Simulation summary

Experimentally, LiFeO2 (cubic, Fm-3m) has a density of 4.368 g/cm³ (single crystal). Calculations on gamma-LiFeO2 in I41/amd with r2SCAN+U yield an energy above hull of 0.0 meV/atom and a density of 4.40 g/cm³.

With r2SCAN+rVV10, we obtain for BaLaCuTe₂Se in Cmcm, orthorhombic a rms displacement at 298 K (Cu, a) of 0.233 Å, a rms displacement at 298 K (Cu, b) of 0.132 Å, a rms displacement at 298 K (Cu, c) of 0.119 Å, a rms displacement at 298 K (Te, a) of 0.097 Å, a rms displacement at 298 K (Te, b) of 0.098 Å and a rms displacement at 298 K (Te, c) of 0.105 Å.

Calculations on bismuth gallium selenide (BiGaSe₃) in Ama2, orthorhombic with r2SCAN+rVV10 yield a formation energy of -0.5 eV per atom.

With r2SCAN, we obtain for barium iridium oxide (Ba₂IrO₅) in Pnma, orthorhombic (for T = 300 K) a median speed (heat carriers along the worst direction) of 1.6 km/s and a median lifetime (heat carriers along the worst direction) of 7.6 ps.